[DFT (r2SCAN)] glassy InGaZnO4, O atom (bonded to 2 In, 1 Ga and 1 Zn; 3.54 Å from the defect) at an O vacancy (charge 0; the missing O was bonded to 3 In and 1 Zn; nearest metals In at 1.3 Å, In at 2.1 Å, Zn at 2.2 Å, In at 2.9 Å and Ga at 3.0 Å) (remark: not checked against measurements; a learned potential made the glass; with the core hole its sign may differ): ΔEB(O 1s, initial state) with respect to the pristine-film O average = 0.52 eV, O 1s binding energy shift in the initial-state approximation, relative to the same atom without the defect = 0.04 eV
[B3LYP-D4/C-PCM] third intermediate in the aqueous cleavage of the Si-O bond of SiF3-OSi(NH2)3 (a cluster model of silicon oxynitride) by OH⁻, 3 further explicit waters, etchant at 1 mol/L, associative path; at this point: adduct: Si–O_LG distance (LG: leaving group) = 1.733 Å
[transition-state theory with Eckart tunneling on ωB97M-V//ωB97X-D3(BJ)] gas-phase reaction SiCl(CH3)3 + cyclo[NHSiH2NHSiH2] → Si(CH3)3(NHSiH2NHSiH2Cl), second reactant: a molecular model of a silazane ring of two Si; surface modeled: silicon nitride (remark: not checked against measurements; a structure keeps a stray imaginary mode): common logarithm of the high-pressure limiting rate coefficient in cm³ molecule⁻¹ s⁻¹ at 100 °C = -28.3, common logarithm of the high-pressure limiting rate coefficient in cm³ molecule⁻¹ s⁻¹ at 200 °C = -25.6, common logarithm of the high-pressure limiting rate coefficient in cm³ molecule⁻¹ s⁻¹ at 300 °C = -23.8, common logarithm of the high-pressure limiting rate coefficient in cm³ molecule⁻¹ s⁻¹ at 400 °C = -22.6
[ωB97M-V//ωB97X-D3(BJ)] gaseous RhCp(PH3), name: (cyclopentadienyl)(phosphine)rhodium (remark: a ground state's spin is unsure): weight of Rh-centered 4d orbitals in the vertical-ionization hole orbital = 41 %, weight of C-centered 2p orbitals in the vertical-ionization hole orbital = 34 %, weight of Rh-centered 5s orbitals in the vertical-ionization hole orbital = 14 %, weight of P-centered 3p orbitals in the vertical-ionization hole orbital = 5 %, r_rms of the orbital vacated on vertical ionisation = 1.9 Å
[PBE0-D3(BJ)] gaseous SiH2Br2: d(Si-H), centre to ligand = 1.475 Å, d(Si-Br), centre to ligand = 2.205 Å, central Si atomic charge from intrinsic atomic orbitals = 0.72 e, q_Bader(Si), central atom = 2.69 e
[harmonic transition-state theory on rev-vdW-DF2] reaction RuOF4* + Al* → RuOF3* + AlF* on the Ru(0001) surface (remark: this method missed its lab check on barriers; further bonds break past the saddle): log₁₀(k_−1/s⁻¹), reverse step, per site with θ = 1 for each reacting adsorbate, T = 300 °C = -6.1
[transition-state theory on r2SCAN+rVV10] bare Co(0001) surface, reaction Ru(C6H6)(chd) → C12H13Ru* + H* (by C-H scission; Ru(C6H6)(chd) = (benzene)(1,3-cyclohexadiene)ruthenium), 0.84 nm² periodic slab, gas held at 10 Pa (remark: this method missed its lab check on sticking probabilities; a higher saddle may lie on the way; crowded by its periodic images): log10 of the reverse rate constant in s⁻¹ at 250 °C = 8.5, log10 of the reaction probability at 250 °C = 0.0
[DFT (r2SCAN)] cubic Ni3Si (No. 221), off-center substitutional C at the Si site (remark: not checked against measurements): formation energy above that of the most favorable C site, at the Ni-rich extreme where the formation energy of a native defect falls to zero = 0.60 eV, formation energy above that of the most favorable C site, at the Si-rich extreme where the formation energy of a native defect falls to zero = 2.18 eV, E_f − E_f,min for C sites at mid-range chemical potentials = 1.39 eV
[r2SCAN on r2SCAN+rVV10 geometries] amorphous Al2O3 with 7.2 OH groups/nm², reacted PCl3 (split into Cl2P (on O) and HCl (with H from the slab, with no bond to the surface)), adsorbed at a surface density of 0.90 × 10¹⁴ per cm² (remark: one small patch, and a learned potential made the glass; the surface is metastable, as it has a lower form; other products may be lower): adsorption-induced vacuum level shift ΔE_vac (relative to the surface without adsorbate) = 0.29 eV
[RPBE] nickel on Al sites in the NiAl(110) / Si-terminated 3C-SiC(111) coincidence interface, one antisite in an interface area of 1.16 nm², surface-cell ratio 10:14, relative rotation 10.9°, mismatch accommodated in SiC (1.4%, -0.6%) (remark: the same calculation in r2SCAN missed its lab check; an idealized interface, with no sites tried inside the SiC; includes a transfer of charge that parted faces wouldn't have): Rice–Wang strengthening energy per antisite atom on the SiC fracture surface (positive if strengthening, negative if embrittling) = 1.55 eV
[ωB97M(2) with measured sublimation enthalpies and rev-vdW-DF2's formation energy of the solid] formation of solid WSi2 from WO2Cl2(g), 2 SiCl4(g) and 7 H2(g) with release of 10 HCl(g) and 2 H2O(g) (remark: the same calculation in ωB97M-V missed its lab check): ΔHr at 298 K = 5.71 eV
[DFT (r2SCAN)] an O vacancy near the interface of amorphous Al2O3 on amorphous InGaZn4O7, 1.3 Å into the amorphous Al2O3 from interface 2, total charge +2, reaction: H in the O vacancy + H on a nearby anion → the vacancy + H2 (remark: one path at one site in one model; may include a change elsewhere in the stack; the reactants have a lower arrangement; only H's modes are counted; not checked against measurements): zero-point energy contribution to the forward reaction barrier for hydrogen (¹H) = -0.139 eV, ZPE correction to Ea,fwd with D in place of H = -0.099 eV, zero-point energy correction to the reverse barrier for hydrogen = -0.057 eV, ZPE correction to the reverse activation energy (D) = -0.040 eV, zero-point energy correction to the reaction energy, with hydrogen = -0.083 eV, change in reaction energy due to zero-point energy, deuterated = -0.058 eV